compound	space group	case	method	computed band-gap energy [eV]
CoCr₈	I4/mmm	+4.5% biaxial strain in the (001) plane, other dimensions held	PBEsol+DMFT	0.00
Fr₂AsOF₅	I4mm	-2.4% uniaxial strain along [110], other dimensions held	HSE06 hybrid DFT	5.20
LiSbS2	Pnma	-	PBEsol+D3	1.53
HfZr3Pb2As2	P-3m1	P-3m1 order with 0% unlike pairs	r2SCAN meta-GGA	0.00